Computed values

When ScHfIr4Si2 [Amm2] is calculated with DFT (r2SCAN), the occupation n_3p per Si atom is 2.8 and the band center ε_3p − EF of occupied Si states is -4.86 eV.

When Cu2LiCs2Br6 [C2/m, No. 12] is calculated with r2SCAN+rVV10, the net magnetic moment μ is 0.09 μ_B/atom.